DFT results

an O vacancy next to 2 substitutional N on 2 neighboring O sites, near the interface of amorphous HfO2 on amorphous In3GaZn2O8 (d_int = 0.5 Å (in a-In3GaZn2O8, from interface #1)) was studied in TASK (remark: one site in one model; shallow levels aren't counted; the defect moves or rebonds away from this site; a nearby site is lower; a lower state of another sort isn't counted), where its stable charge with the Fermi level at the VBM of amorphous In3GaZn2O8 equals 4 e and its stable charge with the Fermi level at the CBM of amorphous In3GaZn2O8 equals -2 e. an O vacancy next to 2 substitutional N on 2 neighboring O sites, near the interface of amorphous Al2O3 on amorphous In3GaZn2O8 (d_int = 0.4 Å (in a-In3GaZn2O8, from interface #1)) was studied in DFT-HSE06 (remark: one site in one model; shallow levels aren't counted; includes a wider rearrangement of the stack), where its stable charge with the Fermi level at the VBM of amorphous In3GaZn2O8 equals 4 e and its stable charge with the Fermi level at the CBM of amorphous In3GaZn2O8 equals 0.00 e.